Simulation summary

When RbTlCuAuI<sub>4</sub> [C2, #5] is calculated with SevenNet-0 (machine-learned potential) (remark: doubtful: the cell and its end members may not have kept one structure), the energy of mixing from RbTlAu2I4 and RbTlCu2I4 in the I222 structure is -2.650 meV/atom.